According to r²SCAN, D019 YAl3 [P63/mmc] has a bulk modulus of 74 GPa. At the Ziman's formula (on r2SCAN's electron-phonon coupling, with PBEsol's spin-orbit correction) level, tetragonal HfY$_4$N$_4$ [I4/m] shows a r2SCAN phonon-limited temperature coefficient of resistivity α at 300 K with any correction for spin-orbit coupling of 0.431 % per K. At the Eliashberg theory (on r2SCAN's linear response, with PBEsol's spin-orbit correction) level, orthorhombic Hg$_3$MgLi$_4$ [Immm] shows a linear specific heat coefficient γ$_{el}$ (r2SCAN, incl. any SOC correction) of 7.74 mJ/(mol K²), an anisotropic Migdal–Eliashberg critical temperature T$_c$ (r²SCAN, SOC-corrected where applicable) of 0.7 K, a total EPC strength of 0.53, a T$_c$ (isotropic Migdal–Eliashberg) of 0.7 K, a clean-limit London penetration depth (r2SCAN, with any spin-orbit correction) of 43 nm and a r2SCAN superconducting coherence length in the clean limit, including any spin-orbit correction of 1193 nm. At the r2SCAN with the gap of HSE06, with independent particles level, tetragonal AlInCu$_2$Se$_4$ [I$\bar{4}$] shows a k$_{film}$(193 nm) of 1.41 and a film RI at 193 nm of 2.34. At the r²SCAN level, triple perovskite Os$_2$Ba$_3$LiO$_9$ shows a ΔH$_f$ of -2.2 eV per atom. According to r2SCAN+rVV10, the (100) surface of YPt4Ag [F-43m] has a WF of 4.9 eV. According to r²SCAN, hexagonal Os$_7$B$_3$ [P6$_3$mc] has a density of 19.33 g/cm3, an energy relative to competing phases of 259 meV atom⁻¹, a cohesion energy of 7.44 eV per atom and a N(E$_F$) of 0.59 per eV per atom. According to AMSET without the carriers' screening of phonons (r2SCAN's bands fitted to HSE06's, with spin-orbit coupling), tetragonal AlZnBS$_4$ [I$\bar{4}$] has a polar optical phonon (POP) fraction of intrinsic hole scattering at 600 K of 96 %, a p-type power factor anisotropy at 600 K (AMSET, best-axis peak over worst-axis value at the same doping) of 1.8, a p-type PF_max (AMSET, best axis, 600 K) of 11.1 μW/(cm K²), a σ (p = 10¹⁹ cm⁻³, 600 K, AMSET) of 4 S/cm and an AMSET-calculated mobility at 600 K for a hole concentration of 10¹⁹ cm⁻³ of 2 cm²/(V s).